DFT results

clean (111) surface of gold, recoil ejection of Au from the surface, Au PKA (outermost, 9 Au–Au bonds to the surface), E_PKA = 4.587 eV at 0° to the outward normal, 0.87 nm² cell, 0 K, 1 trajectory by r2SCAN molecular dynamics → magnetisation integrated within the Au's atomic spheres at t = 24.65 fs 0.00 μB, magnetisation integrated within the Au's atomic spheres at t = 51.46 fs 0.00 μB, magnetisation integrated within the Au's atomic spheres at t = 75.64 fs 0.00 μB, magnetisation integrated within the Au's atomic spheres at t = 108.41 fs 0.00 μB, magnetisation integrated within the Au's atomic spheres at t = 144.41 fs 0.00 μB, magnetisation integrated within the Au's atomic spheres at t = 192.41 fs 0.00 μB